First-principles data

tetragonal Pt5InGe (P4/mmm, #123), Cu_Pt (12-fold site), substituted fraction x = 1/20; HISS; density of states within about 0.4 eV of the Fermi level 0.244 states/eV per atom
trigonal Sc3CoAl3Sn2 (P31m, #157), Sn_Sc[0], 27-atom host supercell, chemical potentials taken from the elemental phases; HSE06 (remark: doubtful: it includes the strain energy of another functional's geometry); defect formation energy 2.8 eV
triclinic HgTeCl (P-1, #2), sheet, 1-layer-thick film; HSE06+D3; cleavage energy 0.3 J/m2
LaTa2Ru3 (P4/mmm), neutral Ru-on-Ta antisite, 24-atom cell; r²SCAN; density of states within about 0.4 eV of the Fermi level 0.680 states/eV per atom
Ba4SSe3 (R-3m), (11-20) surface, 6.9 Å film; HISS; calculated band gap 2.2 eV
cadmium tin phosphide chalcopyrite, Co_Cd, substituted fraction x = 1/8; r2SCAN+rVV10; calculated widest gap near the Fermi level 0.514 eV; calculated gap between filled and empty levels 0.514 eV; vs experimental value: undoped CdSnP2 (chalcopyrite, I-42d): band gap 1.17 eV (298 K, direct)
Y4PtGa3 (Cm), neutral Pt-on-Y antisite (next to 5 Ga and 2 Pt), 32-atom cell; GGA-PBEsol (remark: doubtful: it relaxed to a cell whose proportions differ from the given one's by over 8%); density of states within about 0.4 eV of the Fermi level 0.748 states/eV per atom
monoclinic Cd2Hg3Se2TeS2 (Pm, #6); HSE06; calculated band gap 0.3 eV
trigonal Ga4NP2Sb (P3m1, #156), Sb_N[0], 32-atom host supercell, chemical potentials taken from the elemental phases; HSE06 (remark: doubtful: it includes the strain energy of another functional's geometry); defect formation energy -1.2 eV
Hf2WSi2 (P4/mbm); r²SCAN; volume 17 Å³/atom
rhombohedral cesium hexafluoroiodate(V) (R-3, #148), (11-20) surface, 16.2 Å slab; r2SCAN+SOC (remark: doubtful: it includes the strain energy of another functional's geometry); surface energy -0.1 J/m2
Nb9Pd25Ge2 (Immm), middle pair; HISS; density of states within about 0.4 eV of the Fermi level 0.358 states/eV per atom
(100) orthorhombic ordered Ta0.5Nb0.5W3 surface (Imm2, #44), 7.9 Å slab; HSE06; calculated band gap 0.0 eV
tetragonal TiVO4 (I41md, #109); LDA (remark: doubtful: it includes the strain energy of another functional's geometry); energy of mixing from VO2 and TiO2 in the Pnnm structure 19.70 meV/atom
(100) tetragonal TiNb7 surface (I4/mmm, #139), 4.6 Å slab; PET-OMAD-S (machine-learned potential); surface energy 2.1 J/m2
Pb2STe (R3m), (11-20) surface, 8.5 Å film; GGA-PBEsol; surface energy 0.3 J/m2
(010) orthorhombic CaAuIn2 surface (Cmcm, #63), 10.8 Å slab; HSE06 (remark: doubtful: it includes the strain energy of another functional's geometry); surface energy 0.7 J/m2
(0001) rhombohedral YLuO3 surface (R-3, #148), 5.0 Å slab; HSE06; surface energy 1.4 J/m2
rhombohedral strontium dithionate (R3, #146); r²SCAN (remark: doubtful: it includes the strain energy of another functional's geometry); energy of formation -1.9 eV/atom
orthorhombic HfFe2Al (Immm, #71); OFR2; density of states within about 0.4 eV of the Fermi level 0.991 states/eV per atom; spin polarisation near the Fermi level -57.40 %; largest spin moment on one atom 0.523 μB
In2Ga4Te5Se, Sb_Te (site 3 of 5) in a sheet, substituted fraction x = 1/15; GGA-PBEsol (remark: doubtful); work function 5.0 eV
tetragonal V3FePt12 (P4/mmm, #123); PBEsol+DMFT; largest lasting moment of a d shell in the paramagnet 2.828 μB; largest instantaneous moment of a d shell 2.966 μB
orthorhombic Zr3Pt2NiGe3 (Imm2, #44); r²SCAN; mean electron mass 0.95 m_e
(010) monoclinic In2Al3P4Sb surface (Cm, #8), 8.2 Å slab; HISS; electron affinity 3.9 eV
tetragonal ordered CdS0.5Se0.5 (P-4m2, #115), P_Se, substituted fraction x = 1/8; RS-DDH; calculated gap between filled and empty levels 0.000 eV
InGa6Sb7 (Cm), neutral In-on-Ga antisite (site 5 of 6), 42-atom cell, from the pure elements; r²SCAN; defect formation energy 0.1 eV
In5Ga2Sn4 (C2/m), neutral Ga vacancy, 33-atom cell; HISS; density of states within about 0.4 eV of the Fermi level 0.403 states/eV per atom
tetragonal Rb2AsOF5 (I4mm, #107); HSE06; mean electron mass 0.69 m_e
SrAuZn3 (I4mm); PET-OMat-S (machine-learned potential); elastic constant C44 20.52 GPa; Poisson's ratio (Hill average) 0.362; longitudinal speed of sound in a polycrystal 3.213 km/s; transverse speed of sound in a polycrystal 1.492 km/s; elastic Debye temperature 180.1 K
YbPtSb (F-43m), neutral Yb-on-Pt antisite, 24-atom cell; OFR2; density of states within about 0.4 eV of the Fermi level 0.575 states/eV per atom
tetragonal La4SnSb2 (I-42d, #122), In_Sn, substituted fraction x = 1/4; HSE06; density of states within about 0.4 eV of the Fermi level 0.743 states/eV per atom
(001) orthorhombic Cu5Zn6 surface (Immm, #71), 11.3 Å slab; HSE12s (remark: doubtful: it includes the strain energy of another functional's geometry); surface energy 1.1 J/m2